Simulation summary

When V3Mn (Cmmm) is calculated with r²SCAN, the density is 6.938 g/cm³, the mean distance to the nearest neighbour is 2.442 Å, the lattice constant a is 2.913 Å, the lattice constant b is 4.226 Å, the lattice constant c is 8.079 Å and the mean distance from the V site to its first shell of neighbours is 2.669 Å.

When BeZn2STeSe (C2) is calculated with r²SCAN, the density is 4.865 g/cm³, the mean distance to the nearest neighbour is 2.352 Å, the lattice constant a is 5.543 Å, the lattice constant b is 16.79 Å, the lattice constant c is 5.552 Å and the β of the conventional cell is 90.42 °.

When AgCNS (R3m) is calculated with HSE, the density is 2.928 g/cm³, the mean distance to the nearest neighbour is 1.549 Å, the lattice constant a is 4.332 Å, the lattice constant c is 17.37 Å and the mean distance from the Ag site to its first shell of neighbours is 2.221 Å. Experiment gives AgCNS (C2/c) a density of 4 g/cm³.

When BaNiBiO6 (P312) is calculated with r²SCAN, the density is 6.028 g/cm³, the mean distance to the nearest neighbour is 1.977 Å, the lattice constant a is 5.242 Å, the lattice constant c is 5.799 Å and the mean distance from the Ni site to its 6 nearest neighbours is 1.858 Å.